formula & case & method & remark & result \\
\hline
aqueous cleavage of the Si-H bond of SiH2(CH3)-H (a cluster model of hydrogen-rich SiC or SiCO) by water & in neat water with 3 additional explicit waters, direct route without adduct formation & ωB97M-V/SMD//B3LYP-D4 & this method missed its lab check & overall free-energy barrier ΔG‡ (25 °C, largest climb from the reactants or any earlier minimum) 138.8 kJ mol⁻¹; base-10 logarithm of the per-bond Eyring rate (s⁻¹) in neat water at 25 °C -11.5 \\
the aqueous oxidation of the Si-As bond of SiH2(OH)-AsH2 (a cluster model of arsenic-doped silicon) by H2O2 with F⁻ & 3 further explicit waters, etchant at 1 mol/L, its parts already together, multistep oxidation & LC-ωPBE-D3(BJ)/SMD//B3LYP-D4 & this method missed its lab check & overall free-energy barrier ΔG‡ (25 °C, largest climb from the reactants or any earlier minimum) 100.9 kJ mol⁻¹; log10 of the reaction rate per bond in 1/s from the Eyring equation at 25 °C with the preassociated etchant complex at 1 M -4.9 \\
Ga-N hydrolysis step in acidic wet etching of GaN (modeled by the GaCl$_2$(H$_2$O)-NHGa(OH)$_2$(H$_2$O) cluster) with aqueous H$_3$O⁺ & with 3 extra water molecules treated explicitly, 1 mol L⁻¹ etchant, via hydrolysis & ωB97M-V/SMD//B3LYP-D4 & this method missed its lab check; the metal has fewer neighbors than in many solids, so may react far more easily than its film; the metal may hold too few waters; ωB97M-V's barriers on metals are below measured ones; forms with a further bridge, which can be much lower, were left out & overall free-energy barrier ΔG‡ (25 °C, largest climb from the reactants or any earlier minimum) 71.2 kJ mol⁻¹; log10 k (Eyring, per bond, k in s⁻¹, 25 °C, 1 M etchant) 0.3 \\
aqueous oxidation of the Si-As bond of SiF3-AsH2 (a cluster model of arsenic-doped silicon) by H2O2 & stepwise oxidative pathway, 1 M etchant, 3 added explicit waters & r²SCAN-D4/SMD//B3LYP-D4 & this method missed its lab check & overall free-energy barrier ΔG‡ (25 °C, largest climb from the reactants or any earlier minimum) 31.2 kJ mol⁻¹; log10 k (Eyring, per bond, k in s⁻¹, 25 °C, 1 M etchant) 7.3 \\
water attack on cluster-modeled SiGe (GeH$_2$F-SiH$_3$) with Ge-Si bond rupture in aqueous solution & in neat water with 3 additional explicit waters, direct route without adduct formation & ωB97M-V/C-PCM//B3LYP-D4 & this method missed its lab check; ωB97M-V's barriers for Ge and SiGe are far above those from measured etch rates & overall free-energy barrier ΔG‡ (25 °C, largest climb from the reactants or any earlier minimum) 178.7 kJ mol⁻¹; base-10 logarithm of the per-bond Eyring rate (s⁻¹) in neat water at 25 °C -18.5 \\
attack of two HF molecules in water that cleaves the In–O bond of In(OH)$_2$(H$_2$O)-OIn(OH)$_2$(H$_2$O) (a molecular model of In$_2$O$_3$) & 3 extra explicit H2O, [etchant] = 1 M (pre-associated), not the lowest path found, metal first coordinates the incoming group & LC-ωPBE-D3(BJ)/SMD//B3LYP-D4 & this method missed its lab check; the metal has fewer neighbors than in many solids, so may react far more easily than its film; the metal may hold too few waters; ωB97M-V's barriers on metals are below measured ones; forms with a further bridge, which can be much lower, were left out & overall free-energy barrier ΔG‡ (25 °C, largest climb from the reactants or any earlier minimum) 50.3 kJ mol⁻¹ \\
the aqueous cleavage of the Ge-Si bond of GeH2(SiH3)-SiH3 (a cluster model of SiGe) by HF2⁻ & 2 further explicit waters, etchant at 1 mol/L, direct path with no adduct & ωB97M-V/C-PCM//B3LYP-D4 & this method missed its lab check; ωB97M-V's barriers for Ge and SiGe are far above those from measured etch rates & overall free-energy barrier ΔG‡ (25 °C, largest climb from the reactants or any earlier minimum) 161.3 kJ mol⁻¹; log10 k (Eyring, per bond, k in s⁻¹, 25 °C, 1 M etchant) -15.5 \\
Si–N bond cleavage in SiF$_3$-N(CH$_3$)$_2$ (a cluster model of SiCN) by HF$_2$⁻ in aqueous solution & associative pathway, 3 additional explicit waters, etchant concentration 1 mol/L & ωB97M-V/SMD//B3LYP-D4 & this method missed its lab check; ωB97M-V's Si-N barriers are far below those from measured etch rates & overall free-energy barrier ΔG‡ (25 °C, largest climb from the reactants or any earlier minimum) 58.3 kJ mol⁻¹; log10 k (Eyring, per bond, k in s⁻¹, 25 °C, 1 M etchant) 2.6 \\